DFT results

crystal; symmetry; case; functional; result
Ti5Ag4; P4/nmm; (001) surface; RPBE; energy of chlorine adsorption with the revised Perdew–Burke–Ernzerhof (RPBE) functional -0.84 eV
Bi3Pd3O11(1 0 0); Pn-3; -; RPBE; energy of chlorine adsorption with the revised Perdew–Burke–Ernzerhof (RPBE) functional 0.28 eV
manganese aluminum germanide (MnAlGe); P4mm; (0 0 1) surface plane, slab: large; RPBE; "energy of chlorine adsorption with the revised Perdew–Burke–Ernzerhof (RPBE) functional -1.60 eV; *OH adsorption energy ΔE from RPBE -1.33 eV; relative adsorption energy Ead(Cl) − Ead(OH) at the RPBE level -0.28 eV"
CuBe7Zn4(0001); R-3m; -; RPBE; "energy of chlorine adsorption with the revised Perdew–Burke–Ernzerhof (RPBE) functional -1.56 eV; *OH adsorption energy ΔE from RPBE -1.73 eV; relative adsorption energy Ead(Cl) − Ead(OH) at the RPBE level 0.17 eV"
Co2GeO6(1 1 0); P42/mnm; -; RPBE; energy of chlorine adsorption with the revised Perdew–Burke–Ernzerhof (RPBE) functional 0.67 eV
Mg2MoB4(0001); R-3m; slab: large; RPBE; "energy of chlorine adsorption with the revised Perdew–Burke–Ernzerhof (RPBE) functional -1.54 eV; *OH adsorption energy ΔE from RPBE -1.55 eV; relative adsorption energy Ead(Cl) − Ead(OH) at the RPBE level 0.01 eV"
ZrCuGe(2 1 0); Pnma; -; RPBE; "energy of chlorine adsorption with the revised Perdew–Burke–Ernzerhof (RPBE) functional -1.62 eV; *OH adsorption energy ΔE from RPBE -1.20 eV; relative adsorption energy Ead(Cl) − Ead(OH) at the RPBE level -0.41 eV"
WFeB2(1 0 2); Pmc21; slab: large; RPBE; "energy of chlorine adsorption with the revised Perdew–Burke–Ernzerhof (RPBE) functional -1.13 eV; *OH adsorption energy ΔE from RPBE -0.73 eV; relative adsorption energy Ead(Cl) − Ead(OH) at the RPBE level -0.40 eV"
Mg3Pt6HgGa2(0 0 1); I4/mmm; -; RPBE; energy of chlorine adsorption with the revised Perdew–Burke–Ernzerhof (RPBE) functional -0.14 eV
Co9Ga8Sb2; P-1; (-212) surface; RPBE; energy of chlorine adsorption with the revised Perdew–Burke–Ernzerhof (RPBE) functional -0.68 eV
MoAlGe; F222; slab: large; RPBE; "energy of chlorine adsorption with the revised Perdew–Burke–Ernzerhof (RPBE) functional -1.37 eV; *OH adsorption energy ΔE from RPBE -1.05 eV; relative adsorption energy Ead(Cl) − Ead(OH) at the RPBE level -0.32 eV"